1. amorphous CaMgSi2O6, reaction Mg-O + NH3 → Mg-NH2 + H-O of one molecule with one Mg-O bond, at one 2.1 Å bond picked for a low transition state, with the attacked Mg bonded to 5 O, and the leaving O to 1 Si, 2 Mg and 1 Ca at angles of 94°, 96° and 163° to the bond: PBE0-D3(BJ) on r2SCAN+rVV10 geometries (remark: the same calculation in r2SCAN+rVV10 missed its lab check on reaction energies; a learned potential made the glass; other bonds change too; the search is unsure in glasses with a metal) reaction energy (from the free gas and the empty glass, negative if favourable) 0.35 eV